Ac4SbAs2N in I-42d | r2SCAN | compression modulus 57 GPa
LaPd6Sn in P4/mmm | r2SCAN | compression modulus 139 GPa
Hf2TaO2N3 in Cmcm | r2SCAN | compression modulus 216 GPa
Cs20Li2Cu8GeNb8MoTe40 in C2 | r2SCAN | compression modulus 13 GPa
CuBe2P2N5 in Cmc21 | r2SCAN | compression modulus 227 GPa
Cs10Ge4Te3 in R3m | r²SCAN+rVV10 | compression modulus 11 GPa
cubic perovskite AgNiF3 in Pm-3m | r²SCAN+U | compression modulus 103 GPa
Rb2TiO3 in Cmcm | r2SCAN | compression modulus 57 GPa
Mg4MnNbN6 in C2 | r2SCAN | compression modulus 185 GPa
CdAlBS4 in I-4 | r²SCAN+rVV10 | compression modulus 63 GPa
In3SbAsP in Cm | r²SCAN+rVV10 | compression modulus 58 GPa
ThCoGa in C2/m | r2SCAN | compression modulus 104 GPa